Computed values

compound; symmetry; theory; remark; E_mix (ref. CsGeI3 and KGeI3, both R3m) [meV atom⁻¹]
rhombohedral CsGe2I6K; R3m, no. 160; GGA-PBEsol; doubtful: the cell and its end members may not have kept one structure; 0.596